* α-cristobalite SiO2(101) slab bearing 4.9 single silanols (≡Si-OH) per square nanometer of surface, band of the Si-O stretch of OH bonded to Si (mixed with the bend of OH bonded to Si; motion of the slab's own bonds; the lower in wavenumber of 2 such; one mode per cell) at the reacting site after the step O-SiMe3* + SiH2Cl2 → O-SiH2Cl* + SiMe3Cl (earlier: SiMe3(NMe2) binds at O-H and loses NMe2 as HNMe2), computational cell 1.6 nm² in area: rev-vdW-DF2 (remark: the product may have lower forms) mean length of the bonds involved in the stretch 1.642 angstrom
* bare Mo(110), band of the C-C stretch of CH3 bonded to C (one mode per cell) at the reacting site before the step Et* → CH2=CH2* + H* (earlier: Et is adsorbed alone), 1.1 nm² cell: rev-vdW-DF2 mean length of the bonds involved in the stretch 1.522 angstrom
* a-InGaZnO4 surface at a coverage of 6.9 OH/nm², band of the O-H stretch of OH bonded to Ga (one mode per cell) at the reacting site before the step O-H* + O-Si(SiCl3)Cl2* → (O)2Si(SiCl3)Cl* + HCl (earlier: Si2Cl6 binds at O-H and loses Cl as HCl; SiCl3 = trichlorosilyl), computational cell 1.2 nm² in area: DFT (PBEsol) (remark: one small patch, and a learned potential made the glass) mean length of the bonds involved in the stretch 0.973 angstrom
* bare Ru(0001), band of the antisymmetric C-H stretch of CH3 bonded to three Ru (6 modes per cell) at the reacting site after the step AlMe2* → AlMe* + Me* (earlier: AlMe3 monomer dissociates at its bond to Me), 1.0 nm² cell: rev-vdW-DF2 (remark: one Me had left the Al atom beforehand, which the equation doesn't show; the product may have lower forms) mean length of the bonds involved in the stretch 1.125 angstrom
* otherwise H-covered Si(110), band of the Si-H stretch of SiH bonded to three Si (one mode per cell) at the reacting site before the step Cl* + H* → HCl(g) (at two top atoms that face each other across a trough (Ge-Cl and Ge-H)), 1.3 nm² cell: rev-vdW-DF2 mean length of the bonds involved in the stretch 1.502 angstrom
* NH2/NH-terminated β-Si3N4(0001) (6.0 NH2 nm⁻², 6.0 NH nm⁻²), band of the Si-N stretch of NH bonded to Hf and Si (one mode per cell) at the reacting site after the step N-H* + Hf(NMe2)4 → N-Hf(NMe2)3* + HNMe2, computational cell 1.5 nm² in area: DFT (PBEsol) (remark: the product may have lower forms) mean length of the bonds involved in the stretch 1.711 angstrom
* amorphous HfO2 with 6.7 OH per nm², band of the O-H stretch of hydrogen-bonded OH bonded to two Hf (the lower in wavenumber of 2 such; one mode per cell) at the reacting site after the step O-HfCl3* + H2O → O-HfCl2(OH)* + HCl (earlier: HfCl4 binds at O-H and loses Cl as HCl), 1.2 nm² cell: DFT (PBEsol) (remark: one small patch, and a learned potential made the glass; the product may have lower forms) mean length of the bonds involved in the stretch 1.054 angstrom